Calculated properties

Within r²SCAN+D3(BJ), a neutral oxygen vacancy (site 2 of 5) in Be2H3BO5 [P1] (supercell of 33 atoms) is found to have a largest shift of a host atom of 0.180 Å.

The neutral strontium self-interstitial in SrAg9Zn3 [P-1] (supercell of 26 atoms) was studied in DFT (r2SCAN), where its largest shift of a host atom equals 2.728 Å.

Within DFT (r2SCAN), a neutral Ni-on-Cu antisite in Pd6NiCu [P4/mmm] (32-atom cell) (remark: doubtful: the cells may be in different spin or electronic states, so their differences needn't come from the stated change) is found to have a largest shift of a host atom of 0.035 Å.

Within DFT (r2SCAN), neutral boron at an interstitial site in TaNiP [Pnma] (supercell of 24 atoms) is found to have a largest shift of a host atom of 0.285 Å.

Neutral boron at an interstitial site in Zr2PdGe2 [P4/mbm] (supercell of 30 atoms) was studied in DFT (r2SCAN), where its largest shift of a host atom equals 0.185 Å.

Within DFT (r2SCAN), the neutral carbon self-interstitial in Si3CGe2 [Imm2] (supercell of 30 atoms) is found to have a largest shift of a host atom of 0.682 Å.

Within DFT (r2SCAN), a neutral molybdenum-on-aluminum antisite in Ti3MoAl2 [P-3m1] (supercell of 54 atoms) is found to have a largest shift of a host atom of 0.240 Å.

A neutral germanium vacancy (site 1 of 2) in Ge2Si3C3 [Pm] (supercell of 32 atoms) was studied in DFT (r2SCAN), where its largest shift of a host atom equals 0.567 Å.